Ag<sub>5</sub>NiSn<sub>2</sub> (space group Pm) by PBEsol -> shortest Ni nearest-neighbour distance 2.706 Å, maximum first-shell bond length around nickel 3.012 Å
Ni<sub>2</sub>Cu<sub>3</sub>Al<sub>3</sub> (space group C2/m), +3% equibiaxial strain in (010), other strain components zero by r²SCAN (remark: doubtful) -> shortest Ni nearest-neighbour distance 2.432 Å, maximum first-shell bond length around nickel 2.833 Å